Simulation summary

* CaPtAl in P4/nmm, (100) surface, 6.3 Å film: MS0 electron work function 3.42 eV
* MoRu₄Al₃ in I4/mmm, (100)-oriented surface, 8.5 Å thick film: r²SCAN E_surf 2.63 J/m²
* Hf₆Fe₅Co in Immm: GGA-PBEsol lowest zone-center optical phonon frequency (negative if imaginary) 82.19 1/cm
* BaLa₂FeS₅ in I4/mcm: HSEsol (remark: doubtful) calculated maximum bandgap in the neighbourhood of the Fermi energy 1.328 eV